Simulation summary

At the DFT (r2SCAN) level, vacancy-mediated migration of W in cubic nickel monoaluminide in Pm-3m (Al-site species + V_Al pair, chemical-potential range cut off by elemental precipitation or spontaneous vacancies, stability against other compounds not imposed) (remark: this method missed its lab check; diffusion in real samples may be far faster) shows an Ea for diffusion, equilibrium cv, Ni-rich of 3.28 eV and an Ea for diffusion, equilibrium cv, Al-rich of 4.34 eV.

At the optB86b-vdW on r2SCAN geometries level, vacancy-mediated migration of Al in cubic RuTi in Pm-3m (Ti-site species + V_Ti pair, chemical-potential range cut off by elemental precipitation or spontaneous vacancies, stability against other compounds not imposed) (remark: the same calculation in r2SCAN missed its lab check; an upper bound; diffusion in real samples may be far faster) shows an Ea for diffusion, equilibrium cv, Ru-rich of 4.74 eV and an Ea for diffusion, equilibrium cv, Ti-rich of 6.27 eV.

At the PBEsol on r2SCAN geometries level, vacancy-mediated migration of Zn in cubic hafnium(III) nitride in Fm-3m (N-site species + V_N pair, chemical-potential range cut off by elemental precipitation or spontaneous vacancies, stability against other compounds not imposed) (remark: the same calculation in r2SCAN missed its lab check; diffusion in real samples may be far faster) shows an Ea for diffusion, equilibrium cv, Hf-rich of 3.27 eV and an Ea for diffusion, equilibrium cv, N-rich of 5.17 eV.

According to RPBE on r2SCAN geometries, vacancy-mediated migration of Ru in hexagonal niobium(III) nitride in P-6m2 (Nb-site species + V_Nb pair, chemical-potential range cut off by elemental precipitation or spontaneous vacancies, stability against other compounds not imposed) (remark: the same calculation in r2SCAN missed its lab check; diffusion in real samples may be far faster) has an Ea for diffusion, equilibrium cv, Nb-rich of 5.04 eV and an Ea for diffusion, equilibrium cv, N-rich of 3.13 eV.